First-principles data

We ran SevenNet-l3i5 (machine-learned potential) on Si3Sn2C (P321, trigonal) and found that its speed of sound (shear waves, polycrystal) is 2.145 km s⁻¹ and its Debye temperature derived from elastic moduli is 260.9 K.
When BaSr2PbO (P4/mmm) is calculated with MACE-MPA-0 (machine-learned potential), the speed of sound (shear waves, polycrystal) is 2.184 km s⁻¹ and the Debye temperature derived from elastic moduli is 231.3 K.
When SnGe2SiO8 (Pm, monoclinic) is calculated with GGA-PBE, the speed of sound (shear waves, polycrystal) is 4.566 km s⁻¹ and the Debye temperature derived from elastic moduli is 701.9 K.
We ran PET-OMat-S (machine-learned potential) on Mn6MgInC2 (Fm-3m, cubic) and found that its speed of sound (shear waves, polycrystal) is 3.070 km s⁻¹ and its Debye temperature derived from elastic moduli is 444.4 K.
We ran PET-OMAD-S (machine-learned potential) on Ba2Sn5Ge (Amm2, orthorhombic) and found that its speed of sound (shear waves, polycrystal) is 1.615 km s⁻¹ and its Debye temperature derived from elastic moduli is 172.8 K.
We ran SevenNet-0 (machine-learned potential) on Sc3TiN4 (Pm-3m, cubic) and found that its speed of sound (shear waves, polycrystal) is 4.720 km s⁻¹ and its Debye temperature derived from elastic moduli is 705.0 K.
When Cd4HgZnSe3Te3 (Cm, monoclinic) is calculated with SevenNet-l3i5 (machine-learned potential), the speed of sound (shear waves, polycrystal) is 1.468 km s⁻¹ and the Debye temperature derived from elastic moduli is 154.6 K.
When AlIn3As4 (P-43m) is calculated with PET-OMAD-S (machine-learned potential), the speed of sound (shear waves, polycrystal) is 2.267 km s⁻¹ and the Debye temperature derived from elastic moduli is 251.8 K.
When HfZr2N4 (Imma, orthorhombic) is calculated with PET-MAD-S 1.6 (machine-learned potential), the speed of sound (shear waves, polycrystal) is 3.663 km s⁻¹ and the Debye temperature derived from elastic moduli is 513.5 K.
When Ru4Co2CuNiAl4 (C2/m, monoclinic) is calculated with SevenNet-l3i5 (machine-learned potential), the speed of sound (shear waves, polycrystal) is 2.792 km s⁻¹ and the Debye temperature derived from elastic moduli is 400.7 K.
When In3GaN4 (P-43m) is calculated with GFN1-xTB (tight binding), the speed of sound (shear waves, polycrystal) is 2.428 km s⁻¹ and the Debye temperature derived from elastic moduli is 320.4 K.
We ran r²SCAN on TaMo (Pm-3m) and found that its speed of sound (shear waves, polycrystal) is 2.325 km s⁻¹ and its Debye temperature derived from elastic moduli is 305.2 K.
We ran GGA-PBEsol on Cd4S2TeSe (Pm) and found that its speed of sound (shear waves, polycrystal) is 1.720 km s⁻¹ and its Debye temperature derived from elastic moduli is 190.5 K.
We ran GGA-PBEsol on ZnCdGa4O8 (F-43m) and found that its speed of sound (shear waves, polycrystal) is 3.195 km s⁻¹ and its Debye temperature derived from elastic moduli is 480.5 K.
We ran PET-OMat-S (machine-learned potential) on Y2Al4InGaN8 (C2/m, monoclinic) and found that its speed of sound (shear waves, polycrystal) is 4.401 km s⁻¹ and its Debye temperature derived from elastic moduli is 659.4 K.
We ran GFN1-xTB (tight binding) on InGa2Al3As4P2 (P1, triclinic) and found that its speed of sound (shear waves, polycrystal) is 2.382 km s⁻¹ and its Debye temperature derived from elastic moduli is 280.0 K.
We ran MACE-MPA-0 (machine-learned potential) on Cr2MoSi (Ama2, orthorhombic) and found that its speed of sound (shear waves, polycrystal) is 3.974 km s⁻¹ and its Debye temperature derived from elastic moduli is 567.2 K.
We ran MACE-MPA-0 (machine-learned potential) on Ga2Al4SbPAs4 (C222, orthorhombic) and found that its speed of sound (shear waves, polycrystal) is 2.934 km s⁻¹ and its Debye temperature derived from elastic moduli is 338.6 K.
When Al6N3As2P (P31m) is calculated with PET-OMAD-S (machine-learned potential), the speed of sound (shear waves, polycrystal) is 3.312 km s⁻¹ and the Debye temperature derived from elastic moduli is 443.2 K.
When TaV4WC6 (P-6, hexagonal) is calculated with PET-OMat-S (machine-learned potential), the speed of sound (shear waves, polycrystal) is 4.301 km s⁻¹ and the Debye temperature derived from elastic moduli is 665.4 K.
When Au3In2GaSb2 (Pmm2, orthorhombic) is calculated with PET-OMAD-S (machine-learned potential), the speed of sound (shear waves, polycrystal) is 1.177 km s⁻¹ and the Debye temperature derived from elastic moduli is 138.2 K.
When CdMg3O4 (Pm, monoclinic) is calculated with GGA-PBEsol, the speed of sound (shear waves, polycrystal) is 3.053 km s⁻¹ and the Debye temperature derived from elastic moduli is 436.0 K.
We ran PET-OMat-S+D3(BJ) (machine-learned potential) on CsYCdTe2Se (Cmcm) and found that its speed of sound (shear waves, polycrystal) is 1.648 km s⁻¹ and its Debye temperature derived from elastic moduli is 167.8 K.
When Sr6N2BiSb (Fm-3m, cubic) is calculated with PET-OMAD-S (machine-learned potential), the speed of sound (shear waves, polycrystal) is 2.850 km s⁻¹ and the Debye temperature derived from elastic moduli is 310.0 K.